Task: estimate the ωB97M-V//ωB97X-D3(BJ) result for the gas-phase dissociative ionization e⁻ + ZnMe2(NCMe) → ZnMe(NCMe) + CH3⁺ + 2 e⁻ (NCMe: acetonitrile) (remark: not checked against measurements).
Answer: thermodynamic threshold energy at 0 K 12.91 eV

Task: estimate the B2GP-PLYP-D3(BJ)//ωB97X-D3(BJ) result for ion-pair production in the gas phase (e + IrF2(OH) → IrF2⁺ + OH⁻ + e) (remark: not checked against measurements).
Answer: thermodynamic threshold energy at 0 K 11.43 eV

Task: estimate the r²SCAN-D4//ωB97X-D3(BJ) result for gas-phase ion-pair production with cation rearrangement (e⁻ + Zr(SiH3)4 → Zr(SiH3)3⁺ + SiH3⁻ + e⁻) (remark: not checked against measurements).
Answer: thermodynamic threshold energy at 0 K 6.73 eV

Q: What does B2GP-PLYP-D3(BJ)//ωB97X-D3(BJ) give for the gas-phase dissociative electron attachment e⁻ + SiMe2Cl2 → SiMe2Cl⁻ + Cl (remark: not checked against measurements)?
A: The thermodynamic threshold energy at 0 K is 3.44 eV.

Task: estimate the ωB97M-V//ωB97X-D3(BJ) result for the gas-phase dissociative electron attachment e⁻ + nacnac → CH3NCCHC(CH3)NCH3 + CH3⁻ (parent molecule: the neutral radical of the N,N'-dimethyl-2,4-pentanediiminato ligand) (remark: not checked against measurements).
Answer: thermodynamic threshold energy at 0 K 1.66 eV

Q: What does B2GP-PLYP-D3(BJ)//ωB97X-D3(BJ) give for the gas-phase dissociative ionization e⁻ + GaCl(NMe3) → GaCl⁺ + NMe3 + 2 e⁻ (remark: not checked against measurements)?
A: The thermodynamic threshold energy at 0 K is 10.48 eV.

Task: estimate the B2GP-PLYP-D3(BJ)//ωB97X-D3(BJ) result for the gas-phase ion-pair formation e⁻ + InCl2(NiPr2) → InCl2⁻ + NiPr2⁺ (rearranged) + e⁻ (remark: not checked against measurements).
Answer: thermodynamic threshold energy at 0 K 4.22 eV

Q: What does ωB97M-V//ωB97X-D3(BJ) give for the gas-phase dissociative electron attachment e⁻ + Ti(NEtMe)2 → Ti(NEtMe) + NEtMe⁻ (remark: not checked against measurements; a ground state's spin is unsure)?
A: The thermodynamic threshold energy at 0 K is 2.92 eV.

Q: What does PBE0-D3(BJ)//ωB97X-D3(BJ) give for the GeH(OH2)⁺ + H + 2e⁻ channel in electron ionization of gaseous GeH2(OH2) (remark: not checked against measurements)?
A: The thermodynamic threshold energy at 0 K is 9.38 eV.

Task: estimate the ωB97M-V//ωB97X-D3(BJ) result for the gas-phase dissociative electron attachment e⁻ + n-C3F7OCH3 → CF3CF2CF2OCH2 + H⁻ (parent molecule: heptafluoropropyl methyl ether) (remark: not checked against measurements).
Answer: thermodynamic threshold energy at 0 K 3.52 eV

Q: What does B2GP-PLYP-D3(BJ)//ωB97X-D3(BJ) give for the gas-phase dissociative ionization e⁻ + Mg(NEtMe)(OH) → Mg(OH)⁺ + NEtMe + 2 e⁻ (remark: not checked against measurements)?
A: The thermodynamic threshold energy at 0 K is 10.36 eV.

Q: What does B2GP-PLYP-D3(BJ)//ωB97X-D3(BJ) give for the gas-phase dissociative ionization e⁻ + OsH → Os + H⁺ + 2 e⁻ (remark: not checked against measurements)?
A: The thermodynamic threshold energy at 0 K is 16.09 eV.

Task: estimate the B2GP-PLYP-D3(BJ)//ωB97X-D3(BJ) result for the gas-phase dissociative ionization e⁻ + CF3CN → CF3C⁺ (rearranged) + N + 2 e⁻ (parent molecule: trifluoroacetonitrile) (remark: this method's mean absolute error is over its lab check's limit).
Answer: thermodynamic threshold energy at 0 K 17.72 eV

Task: estimate the ωB97M-V//ωB97X-D3(BJ) result for the Zr(OH)3⁺ + Cl + 2e⁻ channel in electron ionization of gaseous ZrCl(OH)3 (remark: not checked against measurements).
Answer: thermodynamic threshold energy at 0 K 11.48 eV

Q: What does r²SCAN-D4//ωB97X-D3(BJ) give for the gas-phase DEA reaction TaF2(OH) + e⁻ → TaF(OH)⁻ + F (remark: not checked against measurements; a ground state's spin is unsure)?
A: The thermodynamic threshold energy at 0 K is 5.79 eV.

Task: estimate the CCSD(T)//ωB97X-D3(BJ) result for the gas-phase dissociative electron attachment e⁻ + SiH3CH2SiH2Me → SiH3CH2SiHCH3 + H⁻ (parent molecule: 1,3-disilabutane) (remark: not checked against measurements).
Answer: thermodynamic threshold energy at 0 K 3.22 eV

Q: What does B2GP-PLYP-D3(BJ)//ωB97X-D3(BJ) give for gas-phase negative ion formation via e⁻ + IrClBr3 → IrBr3 + Cl⁻ (remark: not checked against measurements; a ground state's spin is unsure)?
A: The thermodynamic threshold energy at 0 K is -1.11 eV.

Q: What does PBE0-D3(BJ)//ωB97X-D3(BJ) give for the reaction SeCl(NCO)(g) + e⁻ → SeCl⁺(g) + NCO(g) + 2e⁻ (remark: not checked against measurements)?
A: The thermodynamic threshold energy at 0 K is 11.78 eV.

Task: estimate the B2GP-PLYP-D3(BJ)//ωB97X-D3(BJ) result for the gas-phase dissociative electron attachment e⁻ + Ta(iPr)Cl4 → Ta(iPr)Cl3⁻ + Cl (remark: not checked against measurements).
Answer: thermodynamic threshold energy at 0 K 2.66 eV

Task: estimate the CCSD(T)//ωB97X-D3(BJ) result for the gas-phase ion-pair formation e⁻ + SiF2(NMe2) → SiF(NMe2)⁺ + F⁻ + e⁻ (remark: not checked against measurements).
Answer: thermodynamic threshold energy at 0 K 10.01 eV

Task: estimate the CCSD(T)//ωB97X-D3(BJ) result for gas-phase negative ion formation via e⁻ + PtO(OH) → Pt(OH) + O⁻ (remark: not checked against measurements; some of this molecule's thresholds have a large triples correction; spin-contaminated).
Answer: thermodynamic threshold energy at 0 K 3.04 eV

Task: estimate the B2GP-PLYP-D3(BJ)//ωB97X-D3(BJ) result for the gas-phase dissociative electron attachment e⁻ + PCl2(NHtBu) → PCl(NHtBu)⁻ + Cl (remark: not checked against measurements).
Answer: thermodynamic threshold energy at 0 K 2.21 eV

Task: estimate the PBE0-D3(BJ)//ωB97X-D3(BJ) result for the gas-phase ion-pair formation e⁻ + SiHMe → SiH⁺ + CH3⁻ + e⁻ (remark: not checked against measurements).
Answer: thermodynamic threshold energy at 0 K 11.20 eV

Task: estimate the CCSD(T)//ωB97X-D3(BJ) result for the gas-phase dissociative ionization e⁻ + AuH → Au + H⁺ + 2 e⁻ (remark: not checked against measurements).
Answer: thermodynamic threshold energy at 0 K 16.70 eV

Task: estimate the r²SCAN-D4//ωB97X-D3(BJ) result for the gas-phase electron-impact dissociative ionization MnH(CO) + e⁻ → CO⁺ + MnH + 2e⁻ (remark: not checked against measurements; a ground state's spin is unsure).
Answer: thermodynamic threshold energy at 0 K 14.96 eV

Q: What does CCSD(T)//ωB97X-D3(BJ) give for the gas-phase ion-pair formation e⁻ + SiH3(CH2SiMe3) → SiH3⁻ + CH2SiMe3⁺ (rearranged) + e⁻ (remark: not checked against measurements)?
A: The thermodynamic threshold energy at 0 K is 8.89 eV.

Task: estimate the r²SCAN-D4//ωB97X-D3(BJ) result for the gas-phase dissociative electron attachment e⁻ + ZnH(tBu) → ZnH⁻ + tBu (remark: not checked against measurements).
Answer: thermodynamic threshold energy at 0 K 1.52 eV

Task: estimate the B2GP-PLYP-D3(BJ)//ωB97X-D3(BJ) result for the Li⁺ + I⁻ ion-pair channel in gas-phase electron–LiI collisions (remark: not checked against measurements).
Answer: thermodynamic threshold energy at 0 K 6.00 eV

Q: What does PBE0-D3(BJ)//ωB97X-D3(BJ) give for the reaction AlH(AsH3)(g) + e⁻ → AlH⁺(g) + AsH3(g) + 2e⁻ (remark: not checked against measurements; the neutral has a lower form)?
A: The thermodynamic threshold energy at 0 K is 8.41 eV.

Task: estimate the CCSD(T)//ωB97X-D3(BJ) result for the reaction La(SH)(g) + e⁻ → La⁻(g) + SH(g) (remark: not checked against measurements; an atom's spin-orbit lowering may be too small).
Answer: thermodynamic threshold energy at 0 K 3.34 eV

Q: What does ωB97M-V//ωB97X-D3(BJ) give for the gas-phase dissociative electron attachment e⁻ + MoF2Cl2 → MoF2Cl⁻ + Cl (remark: not checked against measurements)?
A: The thermodynamic threshold energy at 0 K is 1.58 eV.

Q: What does PBE0-D3(BJ)//ωB97X-D3(BJ) give for the gas-phase ion-pair formation e⁻ + Cu(hfac)(vtms) → Cu(hfac)⁻ + SiMe3(vinyl)⁺ + e⁻ (hfac: hexafluoroacetylacetonato, vtms: vinyltrimethylsilane) (remark: not checked against measurements)?
A: The thermodynamic threshold energy at 0 K is 9.24 eV.